Calculated properties

## loss of H⁺ and H$_2$O from [Bi(NO$_3$)(H$_2$O)$_7$]²⁺ to give [Bi(NO$_3$)(OH)(H$_2$O)$_5$]⁺ in aqueous solution, ligand, in any protonation state: nitrate
DLPNO-CCSD(T)/CBS//B3LYP-D4 plus ωB97M-V/SMD solvation with no outer waters and a literature proton hydration energy results
remark: the same calculation in ωB97M-V/SMD missed its lab check; the method's mean absolute error on like measurements is 4.4 log units
pKa value at 25 °C: -1.2

## OH-terminated m-ZrO$_2$($\bar{1}$11) (4.5 bridging OH nm⁻²), surface Zr atom (bonded to 6 O, and to Br of the adsorbate; 1.5 Å below the adsorbate-free surface's top heavy atom; one of 2 alike) beside the adsorbed product of the step O-H* + ZrBr4 → O-ZrBr3* + HBr, adsorbate coverage of 0.75 per nm²
PBEsol ΔSCF on r2SCAN+rVV10 geometries results
remark: its lab check passed, but had no case like this; the product may have lower forms; less sure for a transition metal in a compound
Zr 3d5/2 CLS relative to the substrate component: -0.19 eV

## CHCCHC(ads) → 2 CHC(ads) on Rh(100)
rev-vdW-DF2 results
remark: not checked against measurements
reaction energy relative to isolated adsorbed species, without coadsorbate interactions: -0.22 eV

## rhombohedral Bi2Te3 (R-3m), Si on Bi's site
r2SCAN+rVV10 results
Bader charge of the Si atom in charge state +1: 0.71 e
Bader charge of the Si atom in charge state -1: 0.43 e

## monoclinic HfO$_2$ (#14), O vacancy adjacent to a W substitutional on Hf, at the O site with 3 Hf neighbors (average distance 2.08 Å), spin moment 1 μB in the +3 charge state and 2 μB in the +2 charge state
r2SCAN + one-dimensional multiphonon theory with HSE06 coupling results
remark: the spin is unsure; the pair isn't bound at some charges; other routes probably dominate; such values missed their lab check badly, and real capture can be far faster
σ$_n$ (direct multiphonon, 300 K, q = +3): 1.5e-18 cm²

## initially bare α-Al2O3(0001), after replacing 10.2 O per nm² by 2 F each, removal of one surface atom as AlF3(g), 1.37 nm² cell
r2SCAN+rVV10 results
remark: not checked against measurements; a rebuilt layer, which a real surface needn't reach; an upper bound
ΔE$_{rem}$ (minimum over sites found, any ligands supplied by the surface): 3.90 eV

## wurtzite AlN, Si substitutional on Al adjacent to a Ga substitutional on Al, charge-state-specific ground-state geometry
DD-r2SCAN results
remark: not checked against measurements
relaxation volume at charge +1, Fermi level at the top of the valence band: -1.5 Å^3
relaxation volume (charge state +1, electron reservoir at the CBM): 5.5 Å^3
linear strain dependence of the formation energy under in-plane biaxial tension on (001), defect charge +1, Fermi level pinned at the valence band edge: 153 meV/%
strain derivative of the defect formation energy for uniaxial stress along [100] (tensile strain positive), charge state +1, E$_F$ at the VBM, minimum over defect orientations: 53 meV/%
max. dE_f/dε over orientations (uniaxial stress ∥ [100], tensile ε > 0, q = +1, E$_F$ = E$_{VBM}$): 55 meV/%

## otherwise H-passivated Si(110) surface, reaction GeCl4(g) → GeCl3* + Cl* (dissociative adsorption) at two top atoms that face each other across a trough (bare Si and bare Si), surface cell area 1.25 nm²
HSE06-D3(BJ)//r2SCAN+rVV10 results
remark: not checked against measurements
E$_{ads}$ of the unreacted molecule (negative = bound): -0.51 eV
E(product) − E(separated reactants): -3.16 eV

## second intermediate in the aqueous cleavage of the Si-Si bond of Si(SiH3)3-SiH3 (a cluster model of silicon) by water (helped by H3PO4), 3 further explicit waters, etchant at 1 mol/L, associative path; at this point: with the bond broken and a new group on the center
B3LYP-D4/C-PCM results
d(Si–Si) for the bond to the leaving group: 4.214 Å
new Si–O bond length: 1.694 Å
entering group–reaction centre–leaving group bond angle: 43 °

## a-In-Ga-O (cation ratio In:Ga = 2:1), metal with a share of the trapped electrons at an O vacancy (charge 0)
r2SCAN ΔSCF results
remark: not checked against measurements; a learned potential made the glass; some sites may ionize in a larger cell; some sites aren't minima in HSE06; some sites include a lasting rearrangement of the glass
mean shift in In 3d core-electron binding energy (ΔCEBE) across 40 sites where the atom is indium, measured from that element's average in the defect-free film: -0.33 eV
min. ΔBE(In 3d) (40 In sites, vs. mean In BE of the defect-free film): -0.84 eV
In 3d binding energy minus its mean over In atoms in the defect-free film, highest of 40 sites where the atom in question is In: 0.08 eV
dispersion (1 s.d.) of indium 3d core-level shifts among the 40 such sites occupied by indium: 0.25 eV
In 3d XPS binding-energy shift from the element's average in the defect-free film (mean over the 5 sites 3-fold coordinated by O): -0.26 eV
In 3d XPS binding-energy shift from the element's average in the defect-free film (mean over the 16 sites 4-fold coordinated by O): -0.36 eV

## α-cristobalite SiO2(101) with 4.9 single silanols per nm², reaction O-AlMe(OiPr)* + H2O2 → O-Al(OMe)(OiPr)* + H2O (oxidant's insertion; following O-H* + AlMe2(OiPr) → O-AlMe(OiPr)* + CH4; the grafted Al is bonded to one O and one OH of the surface), 1.63 nm² cell
transition-state theory on RPBE//r2SCAN+rVV10 results
remark: not checked against measurements
log10(r/s⁻¹) per free site from the gas at 1 Torr and 100 °C: -8.6
log10(r/s⁻¹) per free site from the gas at 1 Torr and 200 °C: -6.2
log10(r/s⁻¹) per free site from the gas at 1 Torr and 300 °C: -4.5
log10(r/s⁻¹) per free site from the gas at 1 Torr and 400 °C: -3.4
log10 of the rate constant (s⁻¹) for reaction from the adsorbed state at 100 °C: -1.2
log10 of the rate constant (s⁻¹) for reaction from the adsorbed state at 200 °C: 2.1

## Ta$_4$N$_3$ (#139), Sb substitutional on N, B1-derived structure with ordered vacancies, energetically preferred inequivalent site
PBEsol on r2SCAN geometries results
remark: not checked against measurements
defect formation energy of dissolved Sb, chemical potentials set by bulk Sb and N$_2$: 10.05 eV